{"compound": "Ta₂AlC MAX phase", "system": "substitutional Co impurity at the Ta site, 1 out of 16", "method": "LDA", "remark": "doubtful: it includes the strain energy of another functional's geometry", "substitution energy [eV]": 2.14}
{"compound": "TaPt₄Zn₃", "space_group": "No. 123", "system": "neutral Pt vacancy (next to 4 Pt, 4 Ta and 4 Zn), supercell size: 32 atoms", "method": "r2SCAN+SOC", "density of states within about 0.4 eV of the Fermi level [states/eV per atom]": 0.355}
{"compound": "Zr₂MoGe₂", "space_group": "No. 127", "method": "SevenNet-0 (machine-learned potential)", "energy of formation [eV/atom]": -0.71}
{"compound": "ScAuCuGa (110) surface", "space_group": "No. 216", "system": "6.7 Å thick film", "method": "PET-OMAD-S (machine-learned potential)", "surface energy [J/m2]": 1.25}
{"compound": "Gd₂SiO₅", "space_group": "No. 14", "system": "substitutional Al impurity at the Si site, 1 out of 4", "method": "PBEsol", "net spin moment of the cell [μB]": 55, "largest spin moment on one atom [μB]": 6.864}
{"compound": "TiIrRhGa", "space_group": "No. 119", "system": "neutral antisite Rh on the Ti sublattice, 32-atom cell, μi = μi(pure element)", "method": "HSE06", "remark": "doubtful: it includes the strain energy of another functional's geometry", "defect formation energy [eV]": 2.43}
{"compound": "Cd4ZnS4Te", "space_group": "Imm2", "system": "neutral S vacancy (site 3 of 4), 30-atom cell, from the pure elements", "method": "r2SCAN", "defect formation energy [eV]": 3.21}
{"compound": "RuCoAl₂", "space_group": "No. 99", "system": "substitutional Fe impurity at the Co site (site 3 of 3), 1 out of 12", "method": "PBEsol", "substitution energy [eV]": 0.52}
{"compound": "Ga₂NAs", "space_group": "No. 6", "system": "neutral antisite As on the N sublattice (site 2 of 3), supercell size: 24 atoms", "method": "BEEF-vdW", "density of states within about 0.4 eV of the Fermi level [states/eV per atom]": 0.084}
{"compound": "Sc₂Pd₃PtZn₃", "space_group": "No. 8", "method": "PET-OMat-S (machine-learned potential)", "energy of formation [eV/atom]": -0.76}
{"compound": "Rh₃Ni", "space_group": "No. 221", "method": "PBEsol", "lattice constant a [Å]": 3.722, "density [g/cm³]": 11.83, "mean distance to the nearest neighbour [Å]": 2.632, "shortest distance between two atoms [Å]": 2.632}
{"compound": "TiNb", "space_group": "No. 139", "method": "HISS", "density of states within about 0.2 eV of the Fermi level [states/eV per atom]": 1.330}
{"compound": "Rb₂KOCl", "space_group": "No. 63", "method": "AM05", "mean electron mass [m_e]": 0.39}
{"compound": "Al₂SeSTe", "space_group": "No. 9", "method": "MS-PBEl", "onset of strong absorption (10 per μm) [eV]": 3.308, "reflectance at 589 nm [%]": 19.28, "refractive index at 589 nm": 2.566, "extinction coefficient at 589 nm": 0.000, "refractive index at 193 nm": 2.162, "extinction coefficient at 193 nm": 2.004}
{"compound": "TiMn4Ga", "space_group": "F-43m", "method": "r2SCAN", "density of states within about 0.4 eV of the Fermi level [states/eV per atom]": 1.175}
{"compound": "ScPtGe", "space_group": "Pnma", "method": "r2SCAN+rVV10", "density of states within about 0.4 eV of the Fermi level [states/eV per atom]": 0.378}
{"compound": "In₂SnGeGa₂Te₆", "space_group": "No. 38", "method": "LDA", "remark": "doubtful: it includes the strain energy of another functional's geometry", "energy of formation [eV/atom]": -0.18}
{"compound": "CsRb₂Ag₃AsP", "space_group": "No. 160", "method": "PBEsol", "mean electron mass [m_e]": 0.30}
{"compound": "InAl7P6As2", "space_group": "Cm", "system": "neutral As-on-Al antisite (site 4 of 7), 32-atom cell", "method": "LDA", "theoretical gap between filled and empty levels [eV]": 0.000}
{"compound": "Rh₂PdSb", "space_group": "No. 139", "system": "substitutional Pt impurity at the Rh site, 1 out of 16", "method": "PET-OMat-S (machine-learned potential)", "substitution energy [eV]": 0.03}
{"compound": "Ni₂AuIn", "space_group": "No. 183", "method": "PBEsol", "density of states within about 0.4 eV of the Fermi level [states/eV per atom]": 0.826, "shear modulus (Hill average) [GPa]": 40.37, "Young's modulus (Hill average) [GPa]": 109.6, "elastic constant C11 [GPa]": 165.3, "elastic constant C12 [GPa]": 95.85, "elastic constant C13 [GPa]": 103.2}
{"compound": "PdAu4Ag3", "space_group": "I4/mmm", "method": "r2SCAN", "theoretical band gap [eV]": 0.00}
{"compound": "MgFe₂ (101̄0) surface", "space_group": "No. 194", "system": "12.4 Å thick film", "method": "PBEsol", "density of states within about 0.2 eV of the Fermi level [states/eV per atom]": 0.974, "spin polarisation near the Fermi level [%]": -16.80, "largest spin moment on one atom [μB]": 2.427}
{"compound": "U2SiGeO8", "space_group": "I-4", "system": "N substituting for O (next to 1 Ge), 6.25% N", "method": "PBEsol", "theoretical widest gap near the Fermi level [eV]": 1.776, "theoretical gap between filled and empty levels [eV]": 0.000}
{"compound": "BaPdIn (101̄0) surface", "space_group": "No. 189", "system": "6.7 Å thick film", "method": "HISS", "theoretical band gap [eV]": 0.00}
{"compound": "NaMg₂AlS₄", "space_group": "No. 121", "method": "PBEsol", "theoretical band gap [eV]": 3.26}
{"compound": "TaNbNiSi₂", "space_group": "No. 8", "method": "BLYP", "remark": "doubtful: it includes the strain energy of another functional's geometry", "energy of mixing from Nb2NiSi2 and Ta2NiSi2 in the Immm structure [meV/atom]": -1.155}
{"compound": "CaY₃Pt₈", "space_group": "No. 156", "system": "neutral antisite Y on the Pt sublattice (site 4 of 4), supercell size: 36 atoms", "method": "r2SCAN", "mean outward shift of the defect site's first shell of neighbours [Å]": 0.018, "largest shift of a host atom [Å]": 0.280}
{"compound": "CdHgSSe", "space_group": "No. 31", "method": "r2SCAN", "mean electron mass [m_e]": 0.05}
{"compound": "Ca₂Ti₃O₈ (110) surface", "space_group": "No. 12", "system": "5.2 Å thick film", "method": "SevenNet-l3i5+D3(BJ) (machine-learned potential)", "surface energy [J/m2]": 1.12}
{"compound": "Mg₄RhCu₃", "space_group": "No. 123", "system": "substitutional Au impurity at the Rh site, 1 out of 4", "method": "r2SCAN", "lattice constant a [Å]": 4.413, "lattice constant c [Å]": 6.257, "mean distance from the doped site to its 8 nearest neighbours [Å]": 2.737, "change in volume per atom [%]": 1.299}
{"compound": "SrAcFeO₄", "space_group": "No. 107", "system": "substitutional Co impurity at the Fe site, 1 out of 5", "method": "r2SCAN", "substitution energy [eV]": 0.58}